Calculated properties

We ran HSE06 on r2SCAN geometries on a Zn atom (bonded to 5 O; 3.43 Å from the defect) at an O vacancy (charge 0; the missing O was bonded to 2 In and 1 Ga; nearest metals Ga at 1.6 Å, In at 1.8 Å, In at 2.4 Å, Ga at 3.3 Å and Zn at 3.4 Å) in amorphous InGaZnO4 quenched at 3 K/ps (remark: such values missed their lab check; a learned potential made the glass) and found that its ⁶⁷Zn quadrupole coupling constant (C_Q) is -21.6 MHz.